Simulation summary

A neutral yttrium-site vacancy in yttrium manganese sulfide (Y$_3$Mn$_3$S$_8$) in No. 166 (28-atom cell, from the pure elements) was studied in N12 (remark: not the ground state; doubtful: it includes the strain energy of another functional's geometry), where its defect formation enthalpy ΔH$_f$ equals 6.95 eV. Within PET-MAD-S 1.6 (machine-learned potential), a neutral tellurium-site vacancy in titanium telluride (Ti$_3$Te$_2$) in No. 139 (45-atom cell, Ti-rich) (remark: doubtful: it includes the strain energy of another functional's geometry) is found to have a defect formation enthalpy ΔH$_f$ of 0.95 eV. Neutral interstitial copper in magnesium zinc selenide (MgZn$_2$Se$_3$) in No. 119 (30-atom cell, from the pure elements) was studied in GGA-PBEsol, where its defect formation enthalpy ΔH$_f$ equals 2.30 eV. Within HSE, neutral antisite vanadium on the phosphorus sublattice in VP$_2$O$_7$ in No. 1 (40-atom cell, from the pure elements) is found to have a defect formation enthalpy ΔH$_f$ of -0.29 eV. Within BLYP+D3(BJ), a neutral phosphorus-site vacancy (site 1 of 2) in In$_3$N$_2$P in No. 146 (24-atom cell, from the pure elements) (remark: doubtful: it includes the strain energy of another functional's geometry) is found to have a defect formation enthalpy ΔH$_f$ of 1.26 eV. Neutral antisite tin on the selenium sublattice (next to 2 In and 2 Sn) in indium tin selenide (In$_3$Sn$_3$Se$_8$) in No. 166 (28-atom cell, from the pure elements) was studied in MACE-MPA-0 (machine-learned potential), where its defect formation enthalpy ΔH$_f$ equals 0.35 eV. A neutral tellurium-site vacancy (site 2 of 5) in Zn$_6$STe$_5$ in No. 6 (24-atom cell, from the pure elements) was studied in MACE-MPA-0+D3(BJ) (machine-learned potential), where its defect formation enthalpy ΔH$_f$ equals 3.12 eV. Within GGA-PBEsol, a neutral Ga-on-Au antisite (5-fold site) in Ba2Au3InGa4 in P-4m2 (30-atom cell, from the pure elements) is found to have a defect formation enthalpy ΔH$_f$ of 0.31 eV. A neutral sulfur-site vacancy (site 2 of 4) in Pb$_6$S$_4$SeTe in No. 8 (36-atom cell, from the pure elements) was studied in vdW-DF (remark: doubtful: it includes the strain energy of another functional's geometry), where its defect formation enthalpy ΔH$_f$ equals 2.09 eV. A neutral As vacancy (site 1 of 2) in La6GeAs3S2 in P-1 (36-atom cell, from the pure elements) was studied in r²SCAN, where its defect formation enthalpy ΔH$_f$ equals 3.99 eV. Within r²SCAN, a neutral aluminum-site vacancy (next to 5 Al, 4 Cu and 2 Ru) in intermetallic RuCu$_4$Al$_5$ in No. 8 (30-atom cell, from the pure elements) is found to have a defect formation enthalpy ΔH$_f$ of 2.42 eV. Within r²SCAN, a neutral calcium-site vacancy in intermetallic Ca$_2$MgPt$_4$Al$_3$ in No. 115 (40-atom cell, from the pure elements) is found to have a defect formation enthalpy ΔH$_f$ of 3.17 eV. Within r²SCAN, neutral antisite tellurium on the antimony sublattice in SbTe$_5$ in No. 10 (48-atom cell, Sb-rich) is found to have a defect formation enthalpy ΔH$_f$ of 0.21 eV. Within HSE, a neutral osmium interstitial in yttrium osmium silicide (YOs$_2$Si$_2$) in No. 139 (25-atom cell, from the pure elements) (remark: doubtful: it includes the strain energy of another functional's geometry) is found to have a defect formation enthalpy ΔH$_f$ of 3.80 eV. A neutral Sn vacancy (6-fold site) in a sheet of Sn2S3 (30-atom cell, S-rich) was studied in MACE-MPA-0 (machine-learned potential), where its defect formation enthalpy ΔH$_f$ equals 1.09 eV. Within r²SCAN, a neutral La vacancy (site 1 of 5) in MgLa14Bi in P4/mmm (32-atom cell, from the pure elements) (remark: doubtful) is found to have a defect formation enthalpy ΔH$_f$ of 1.41 eV. Neutral interstitial oxygen in Al$_5$InN$_5$P in No. 156 (48-atom cell, from the pure elements) was studied in r²SCAN+D3(BJ), where its defect formation enthalpy ΔH$_f$ equals -2.16 eV. Neutral antisite tellurium on the selenium sublattice (site 1 of 3) in Hf$_3$S$_2$Se$_3$Te in No. 8 (27-atom cell, from the pure elements) was studied in optB88-vdW (remark: doubtful: it includes the strain energy of another functional's geometry), where its defect formation enthalpy ΔH$_f$ equals 0.89 eV. A neutral Pt vacancy (site 2 of 3) in La2Pt4Ga3Al in P-4m2 (30-atom cell, from the pure elements) was studied in GGA-PBEsol, where its defect formation enthalpy ΔH$_f$ equals 1.72 eV. Within r²SCAN+D4, a neutral P vacancy in Ba2PI in R-3m (28-atom cell, from the pure elements) (remark: doubtful) is found to have a defect formation enthalpy ΔH$_f$ of 3.64 eV. A neutral palladium-site vacancy in intermetallic BaSr$_3$Pd in No. 221 (35-atom cell, from the pure elements) was studied in HSE (remark: doubtful: it includes the strain energy of another functional's geometry), where its defect formation enthalpy ΔH$_f$ equals 1.40 eV. Within r²SCAN+SOC, neutral antisite palladium on the platinum sublattice in intermetallic RhPt$_3$Pd$_3$ in No. 148 (28-atom cell, from the pure elements) (remark: doubtful: it includes the strain energy of another functional's geometry) is found to have a defect formation enthalpy ΔH$_f$ of 0.06 eV. A neutral nitrogen-site vacancy in Ti$_2$Hf$_2$C$_3$N in No. 166 (32-atom cell, from the pure elements) was studied in HSE (remark: doubtful: it includes the strain energy of another functional's geometry), where its defect formation enthalpy ΔH$_f$ equals 2.50 eV. A neutral tantalum-site vacancy (11-fold site) in Ta$_{10}$Ge$_5$Si in No. 22 (32-atom cell, from the pure elements) was studied in PET-OMAD-S (machine-learned potential), where its defect formation enthalpy ΔH$_f$ equals 2.43 eV. Neutral antisite indium on the antimony sublattice (site 1 of 2) in In$_4$Sb$_3$Se in No. 121 (32-atom cell, from the pure elements) was studied in HSE (remark: doubtful: it includes the strain energy of another functional's geometry), where its defect formation enthalpy ΔH$_f$ equals -0.42 eV. Neutral antisite tungsten on the sulfur sublattice (site 5 of 6) in WTaS$_3$Te in No. 1 (24-atom cell, from the pure elements) was studied in HSE (remark: doubtful: it includes the strain energy of another functional's geometry), where its defect formation enthalpy ΔH$_f$ equals 4.32 eV. Within PET-OMat-S (machine-learned potential), a neutral Xe interstitial in FeCo2Al4 in I4/mmm (28-atom cell, from the pure elements) is found to have a defect formation enthalpy ΔH$_f$ of 6.46 eV. A neutral N interstitial in Hf3CuZn8 in Cm (36-atom cell, from the pure elements) was studied in GGA-PBEsol, where its defect formation enthalpy ΔH$_f$ equals -0.98 eV. A neutral magnesium-site vacancy (site 1 of 3) in magnesium cadmium mercury sulfide (Mg$_3$Cd$_2$HgS$_6$) in No. 8 (36-atom cell, from the pure elements) was studied in optB88-vdW (remark: doubtful: it includes the strain energy of another functional's geometry), where its defect formation enthalpy ΔH$_f$ equals 6.08 eV. A neutral platinum-site vacancy in intermetallic NbCo$_4$Pt in No. 216 (24-atom cell, from the pure elements) was studied in SevenNet-0 (machine-learned potential), where its defect formation enthalpy ΔH$_f$ equals 2.86 eV. Neutral interstitial helium in scandium copper oxide (ScCu$_2$O$_4$) in No. 88 (28-atom cell, from the pure elements) was studied in r²SCAN+D3(BJ) (remark: doubtful: it includes the strain energy of another functional's geometry), where its defect formation enthalpy ΔH$_f$ equals 2.64 eV. A neutral Zn-on-Co antisite in Sc4CoZnGa2 in R-3m (32-atom cell, from the pure elements) was studied in MACE-MPA-0 (machine-learned potential), where its defect formation enthalpy ΔH$_f$ equals -0.18 eV.